Relaxed structures from a DFT study of Hf on Ga's site next to a vacancy of Ga in Ga2O3 (C2/m)

They can include metastable forms and reference structures, such as a clean host or a free molecule. Learned potentials proposed many of the starting structures, and made any amorphous part.

A periodic cell (Ga66HfO102, charge -2), relaxed in r2SCAN:
169
Lattice="-3.3555 -4.5596 -11.2827 -1.3864 -12.1589 5.6413 -10.8701 6.0794 -5.6413" pbc="T T T"
Ga -13.559 1.51 -15.264
O -13.084 -4.547 -13.525
O -13.091 -1.504 -13.508
O -13.088 1.508 -13.488
Ga -10.176 -3.012 -12.953
Ga -10.179 0.054 -12.936
O -9.2 -4.525 -12.643
O -9.205 -1.483 -12.649
Ga -13.432 -6.084 -12.397
Ga -13.441 -3.023 -12.372
Ga -13.422 0.004 -12.321
O -11.573 -6.075 -11.733
O -11.551 -3.016 -11.683
O -5.368 -4.499 -11.62
O -11.52 0.001 -11.64
O -13.625 -7.616 -10.985
O -7.381 -6.075 -11.028
O -13.625 -4.539 -10.987
O -7.456 -3.029 -10.904
O -13.583 -1.51 -10.933
Ga -11.776 -7.637 -10.335
Ga -11.768 -4.517 -10.346
Ga -11.701 -10.625 -10.208
Ga -5.677 -6.073 -10.21
Ga -5.563 -3.044 -10.235
Ga -11.684 -1.525 -10.226
Ga -11.677 1.528 -10.247
O -9.782 -10.582 -9.883
O -9.899 -7.599 -9.852
O -3.704 -6.073 -9.911
O -9.896 -4.566 -9.86
O -9.773 -1.582 -9.895
O -9.764 1.483 -9.915
Ga -8.783 -9.019 -9.597
Ga -8.782 -3.148 -9.604
Ga -8.79 -0.054 -9.628
O -12.074 -6.075 -9.207
O -12.048 -12.146 -9.064
O -12.117 -9.114 -9.08
O -5.899 -7.619 -9.07
O -5.907 -4.539 -9.054
O -12.113 -3.037 -9.092
O -5.881 -1.508 -9.077
O -12.031 -0.005 -9.079
O -12.007 3.039 -9.1
Hf -10.177 -6.079 -8.462
O -8.307 -0.013 -7.859
O -8.324 -12.154 -7.844
O -8.242 -9.122 -7.831
O -8.238 -3.045 -7.843
O -8.281 -6.084 -7.716
Ga -5.461 -10.646 -7.318
Ga -11.573 -9.011 -7.319
Ga -5.458 -7.599 -7.303
Ga -5.443 -4.556 -7.293
Ga -11.572 -3.141 -7.326
Ga -5.41 -1.51 -7.301
Ga -11.559 -0.047 -7.305
Ga -11.573 3.009 -7.32
O -10.459 -7.592 -7.063
O -10.456 -4.56 -7.071
O -4.467 -12.17 -7.05
O -10.582 -10.577 -7.028
O -4.472 -9.123 -7.026
O -4.467 -6.084 -6.995
O -4.448 -3.044 -7.014
O -10.574 -1.577 -7.04
O -10.564 1.485 -7.035
O -10.582 4.532 -7.008
Ga -8.678 -13.687 -6.676
Ga -8.671 -10.634 -6.697
Ga -2.536 -3.036 -6.688
Ga -8.655 -1.534 -6.715
Ga -8.66 1.506 -6.696
Ga -8.587 -7.642 -6.577
Ga -8.579 -4.522 -6.588
O -6.78 -13.667 -6.008
O -6.772 -10.649 -5.99
O -12.899 -9.13 -6.019
O -6.759 -1.505 -6.001
O -6.772 1.522 -6.004
O -6.731 -7.62 -5.936
O -12.974 -6.084 -5.895
O -6.73 -4.543 -5.938
O -8.836 -12.16 -5.283
O -2.705 -4.571 -5.274
O -8.798 -3.02 -5.258
O -2.73 -1.581 -5.303
O -8.824 -0.005 -5.299
O -8.842 3.037 -5.278
O -8.804 -9.143 -5.24
O -8.782 -6.084 -5.19
Ga -6.933 -12.163 -4.602
Ga -6.914 -9.136 -4.552
Ga -13.076 -7.553 -4.638
Ga -6.915 -3.016 -4.555
Ga -6.931 0.007 -4.599
Ga -6.953 3.053 -4.586
Ga -6.923 -6.075 -4.526
O -5.037 -15.194 -4.268
O -5.018 -12.155 -4.286
O -5.013 -9.115 -4.256
O -11.155 -7.634 -4.28
O -11.159 -4.566 -4.289
O -5.026 -3.03 -4.255
O -11.154 -1.523 -4.294
O -5.031 0.027 -4.274
O -11.162 1.516 -4.283
O -5.018 -6.068 -4.232
Ga -4.042 -13.683 -3.989
Ga -4.027 -10.64 -3.978
Ga -10.179 -9.147 -3.97
Ga -4.024 -7.592 -3.963
Ga -10.203 -6.099 -4.005
Ga -4.025 -4.54 -3.953
Ga -10.183 -3.052 -4.006
Ga -4.033 -1.498 -4.001
Ga -10.172 0.002 -4.014
Ga -10.213 3.06 -4.002
O -7.265 -10.654 -3.415
O -7.271 -7.612 -3.398
O -7.279 -4.542 -3.402
O -7.268 -1.496 -3.423
O -7.3 1.532 -3.441
O -3.55 -1.508 -2.256
O -3.578 -13.699 -2.228
O -3.586 -10.619 -2.212
O -9.7 -9.131 -2.2
O -3.593 -7.585 -2.187
O -9.732 -6.103 -2.218
O -3.59 -4.536 -2.178
O -9.721 -3.058 -2.239
O -3.606 1.52 -2.182
Ga -6.786 -10.659 -1.639
Ga -6.828 -7.601 -1.626
Ga -6.816 -4.547 -1.635
Ga -6.797 -1.5 -1.636
O -5.781 -12.166 -1.37
O -5.838 -9.116 -1.357
O -11.973 -4.569 -1.385
O -5.841 -3.033 -1.351
O -5.845 -6.076 -1.347
Ga -3.808 -12.166 -1.072
Ga -10.085 -4.583 -1.085
Ga -3.924 -9.12 -1.029
Ga -10.069 -7.607 -1.042
Ga -3.929 -6.057 -1.029
Ga -3.919 -2.974 -1.001
Ga -3.923 -0.046 -1.003
O -2.028 -9.119 -0.378
O -2.031 -6.096 -0.366
O -8.201 -4.579 -0.382
O -2.002 -3.105 -0.366
O -8.176 -7.594 -0.341
O -4.127 -10.573 0.367
O -4.099 -7.582 0.367
O -10.241 -6.095 0.36
O -4.102 -4.56 0.379
Ga -2.21 -10.704 1.002
Ga -2.2 -7.622 1.03
Ga -2.206 -4.559 1.03
O -6.436 -9.084 1.395
Ga -5.427 -10.608 1.68
Ga -5.441 -7.553 1.664
O -2.539 -9.143 2.179
O -2.537 -6.094 2.188
O -2.579 -12.171 2.257
Ga -2.097 -12.18 4.002
Ga -2.104 -9.139 3.954
